Computed values

compound	system	theory	remark	core-level Al 2p3/2 binding-energy shift (relative to Al bonded to 2 C and Cl in gaseous AlMe2Cl) [eV]
hydroxylated anatase TiO2(001) surface (4.7 terminal OH/nm²)	Al atom (bonded to 2 C and Cl, and to O of the surface) of intact adsorbed AlMe2Cl, coverage 0.78 × 10¹⁴ cm⁻²	HSE06 ΔSCF on r2SCAN+rVV10 geometries	not checked against measurements; the real surface's full reconstruction is left out; at best metastable, as a reacted form is lower	-2.13